crystal & symmetry & system & method & remark & defect formation enthalpy ΔH$_{f}$ [eV] \\
\hline
trigonal PdNiAuIn$_{2}$ & P3m1 & $\mathrm{Pd_{In}}^{0}$ defect (next to 3 Au and 6 Pd), vs. pure elements, 30 atoms/cell & DFT-HSE06 & doubtful: it includes the strain energy of another functional's geometry & 0.94 \\
rhombohedral TiSn$_{3}$S$_{8}$ & R$\bar{3}$m & $\mathrm{Ti_{i}}^{0}$ defect, vs. pure elements, 24 atoms/cell & MACE-MPA-0 (machine-learned potential) & doubtful: a label or description may not fit the structure that was computed & -2.92 \\
tetragonal ZnGa$_{5}$O$_{8}$ & I$\bar{4}$m2 & $\mathrm{V_{O}}^{0}$ defect (next to 3 Ga and 1 Zn), vs. pure elements, 28 atoms/cell & DFT-r2SCAN & - & 5.29 \\
W2SSeTe2 & P3m1 & neutral S-on-Se antisite, 24-atom cell, from the pure elements & MACE-MPA-0 (machine-learned potential) & doubtful: it includes the strain energy of another functional's geometry & -0.25 \\